{"compound": "Hg2Be3Se3Te2", "space_group": "Cm, No. 8", "system": "+2% uniaxial strain along [010], other dimensions held", "method": "DFT-PBEsol", "average electron effective mass [mₑ]": 0.11}